r2SCAN with half a core hole gives an O atom (neighbours Ga at 1.82 Å (which has 4 O), Ga at 1.88 Å (4 O), In at 2.28 Å (6 O); 2.59 Å from the defect) at an O vacancy (charge 0; the missing O was bonded to 2 In and 1 Ga; nearest metals In at 1.7 Å, In at 2.1 Å, Ga at 2.4 Å, Ga at 3.1 Å and Ga at 3.4 Å) in amorphous InGaZnO4 (cooled at 270 K/ps) (1 eV broadening, energy scale calibrated to ZnO's measured peak) (remark: such values missed their lab check; a learned potential made the glass; the structure isn't a minimum in HSE06) an O K-edge onset energy (σ = 0.25 Mb) of 532.45 eV, a center of mass of the O K-edge XAS spectrum between 528 and 548 eV of 538.61 eV, a location of the 1st of 3 maxima in the O K-edge absorption cross-section of 534.6 eV, an absorption peak position E_peak at the O K edge (peak 2 of 3) of 535.8 eV and an O K-edge absorption peak energy (3rd of 3 peaks) of 545.9 eV.